Computed values

BaInVF$_{6}$ (P3m1)
functional: r2SCAN+U
rms displacement at 298 K (Ba, c): 0.108 Å
rms displacement at 298 K (Ba, perpendicular to c): 0.126 Å
rms displacement at 298 K (In, c): 0.209 Å
rms displacement at 298 K (In, perpendicular to c): 0.143 Å
rms displacement at 298 K (V, c): 0.112 Å
rms displacement at 298 K (V, perpendicular to c): 0.090 Å

SrLaCoO4 (Cmcm)
functional: r2SCAN+U
rms displacement at 298 K (Sr, a): 0.070 Å
rms displacement at 298 K (Sr, b): 0.062 Å
rms displacement at 298 K (Sr, c): 0.071 Å
rms displacement at 298 K (La, a): 0.068 Å
rms displacement at 298 K (La, b): 0.057 Å
rms displacement at 298 K (La, c): 0.067 Å

K$_{2}$Al(SO$_{4}$)F$_{3}$ (Pbcn)
functional: r²SCAN
rms displacement at 298 K (S, a): 0.114 Å
rms displacement at 298 K (S, b): 0.088 Å
rms displacement at 298 K (S, c): 0.093 Å
rms displacement at 298 K (O, a): 0.141 Å
rms displacement at 298 K (O, b): 0.119 Å
rms displacement at 298 K (O, c): 0.120 Å

Ca3WO6 (P21/c)
functional: r²SCAN
rms displacement at 298 K (O, a): 0.091 Å
rms displacement at 298 K (O, b): 0.088 Å
rms displacement at 298 K (O, c): 0.097 Å

Zn$_{2}$Sn$_{2}$SbP$_{3}$ (C2)
functional: r2SCAN+rVV10
rms displacement at 298 K (Sb, a): 0.095 Å
rms displacement at 298 K (Sb, b): 0.095 Å
rms displacement at 298 K (Sb, c): 0.097 Å
rms displacement at 298 K (P, a): 0.093 Å
rms displacement at 298 K (P, b): 0.094 Å
rms displacement at 298 K (P, c): 0.094 Å

YNiIn$_{2}$ (Cmcm)
functional: r²SCAN
rms displacement at 298 K (In, a): 0.087 Å
rms displacement at 298 K (In, b): 0.089 Å
rms displacement at 298 K (In, c): 0.079 Å

KIn(TeO$_{3}$)$_{2}$ (Pnma)
functional: r²SCAN
rms displacement at 298 K (K, a): 0.124 Å
rms displacement at 298 K (K, b): 0.117 Å
rms displacement at 298 K (K, c): 0.134 Å
rms displacement at 298 K (In, a): 0.089 Å
rms displacement at 298 K (In, b): 0.076 Å
rms displacement at 298 K (In, c): 0.090 Å

zircon erbium orthovanadate
functional: r²SCAN
rms displacement at 298 K (Er, c): 0.063 Å
rms displacement at 298 K (Er, perpendicular to c): 0.069 Å
rms displacement at 298 K (V, c): 0.058 Å
rms displacement at 298 K (V, perpendicular to c): 0.068 Å
rms displacement at 298 K (O, c): 0.085 Å
rms displacement at 298 K (O, perpendicular to c): 0.098 Å

CuAlSnS$_{4}$ (Imma)
functional: r²SCAN
rms displacement at 298 K (Sn, a): 0.088 Å
rms displacement at 298 K (Sn, b): 0.077 Å
rms displacement at 298 K (Sn, c): 0.081 Å
rms displacement at 298 K (S, a): 0.079 Å
rms displacement at 298 K (S, b): 0.081 Å
rms displacement at 298 K (S, c): 0.080 Å

Ca$_{2}$GaRhO$_{5}$ (Cmc2$_{1}$)
functional: r²SCAN
rms displacement at 298 K (Ca, a): 0.076 Å
rms displacement at 298 K (Ca, b): 0.073 Å
rms displacement at 298 K (Ca, c): 0.093 Å
rms displacement at 298 K (Ga, a): 0.061 Å
rms displacement at 298 K (Ga, b): 0.074 Å
rms displacement at 298 K (Ga, c): 0.074 Å

ZnC2O4N4H6 (Pc)
functional: r2SCAN+rVV10
rms displacement at 298 K (Zn, a): 0.138 Å
rms displacement at 298 K (Zn, b): 0.116 Å
rms displacement at 298 K (Zn, c): 0.123 Å
rms displacement at 298 K (C, a): 0.116 Å
rms displacement at 298 K (C, b): 0.116 Å
rms displacement at 298 K (C, c): 0.111 Å

KCuZrF$_{7}$ (Cmcm)
functional: r²SCAN
rms displacement at 298 K (K, a): 0.182 Å
rms displacement at 298 K (K, b): 0.334 Å
rms displacement at 298 K (K, c): 0.115 Å
rms displacement at 298 K (Cu, a): 0.126 Å
rms displacement at 298 K (Cu, b): 0.077 Å
rms displacement at 298 K (Cu, c): 0.092 Å

BaIn$_{2}$P$_{2}$ (P2$_{1}$/m)
functional: r2SCAN+rVV10
rms displacement at 298 K (Ba, a): 0.108 Å
rms displacement at 298 K (Ba, b): 0.097 Å
rms displacement at 298 K (Ba, c): 0.118 Å
rms displacement at 298 K (In, a): 0.100 Å
rms displacement at 298 K (In, b): 0.098 Å
rms displacement at 298 K (In, c): 0.099 Å

C$_{16}$H$_{10}$CdN$_{6}$S$_{2}$ (P$\bar{1}$)
functional: r2SCAN+rVV10
rms displacement at 298 K (S, a): 0.141 Å
rms displacement at 298 K (S, b): 0.174 Å
rms displacement at 298 K (S, c): 0.164 Å

CdIn$_{2}$GeAs$_{4}$ (I$\bar{4}$2m)
functional: r2SCAN+rVV10
rms displacement at 298 K (As, c): 0.104 Å
rms displacement at 298 K (As, perpendicular to c): 0.100 Å

Cu$_{3}$ScS$_{3}$ (R$\bar{3}$)
functional: r²SCAN
rms displacement at 298 K (Cu, c): 0.124 Å
rms displacement at 298 K (Cu, perpendicular to c): 0.117 Å
rms displacement at 298 K (Sc, c): 0.090 Å
rms displacement at 298 K (Sc, perpendicular to c): 0.090 Å
rms displacement at 298 K (S, c): 0.087 Å
rms displacement at 298 K (S, perpendicular to c): 0.086 Å

SrCaTi$_{2}$N$_{4}$ (P4mm)
functional: r²SCAN
rms displacement at 298 K (N, c): 0.093 Å
rms displacement at 298 K (N, perpendicular to c): 0.087 Å

LiLa2OsO6 (P21/c)
functional: r²SCAN
rms displacement at 298 K (Li, a): 0.121 Å
rms displacement at 298 K (Li, b): 0.124 Å
rms displacement at 298 K (Li, c): 0.113 Å
rms displacement at 298 K (La, a): 0.079 Å
rms displacement at 298 K (La, b): 0.082 Å
rms displacement at 298 K (La, c): 0.075 Å

tetragonal CsPb2Cl5 (I4/mcm)
functional: r2SCAN+rVV10
rms displacement at 298 K (Cs, c): 0.140 Å
rms displacement at 298 K (Cs, perpendicular to c): 0.157 Å
rms displacement at 298 K (Pb, c): 0.170 Å
rms displacement at 298 K (Pb, perpendicular to c): 0.136 Å
rms displacement at 298 K (Cl, c): 0.155 Å
rms displacement at 298 K (Cl, perpendicular to c): 0.143 Å

CaAuIn (Pnma)
functional: r²SCAN
rms displacement at 298 K (In, a): 0.112 Å
rms displacement at 298 K (In, b): 0.100 Å
rms displacement at 298 K (In, c): 0.098 Å

Mg$_{2}$TiSiN$_{4}$ (Pmn2$_{1}$)
functional: r²SCAN
rms displacement at 298 K (Si, a): 0.057 Å
rms displacement at 298 K (Si, b): 0.057 Å
rms displacement at 298 K (Si, c): 0.061 Å
rms displacement at 298 K (N, a): 0.067 Å
rms displacement at 298 K (N, b): 0.066 Å
rms displacement at 298 K (N, c): 0.072 Å

Cs2MoBrCl5 (I4mm)
functional: r2SCAN+U+rVV10
rms displacement at 298 K (Cs, c): 0.166 Å
rms displacement at 298 K (Cs, perpendicular to c): 0.156 Å
rms displacement at 298 K (Mo, c): 0.126 Å
rms displacement at 298 K (Mo, perpendicular to c): 0.134 Å
rms displacement at 298 K (Br, c): 0.129 Å
rms displacement at 298 K (Br, perpendicular to c): 0.151 Å

inverse weberite MnVF$_{5}$·2H$_{2}$O
functional: r2SCAN+U
rms displacement at 298 K (F, a): 0.111 Å
rms displacement at 298 K (F, b): 0.132 Å
rms displacement at 298 K (F, c): 0.138 Å

L10-ordered MnGa
functional: r²SCAN
rms displacement at 298 K (Mn, c): 0.085 Å
rms displacement at 298 K (Mn, perpendicular to c): 0.076 Å
rms displacement at 298 K (Ga, c): 0.077 Å
rms displacement at 298 K (Ga, perpendicular to c): 0.077 Å